Sr12Ca4BiAs3Te10 [R-3m] was studied in r2SCAN+rVV10, where its net magnetic moment μ equals 0.0 Bohr magnetons per atom.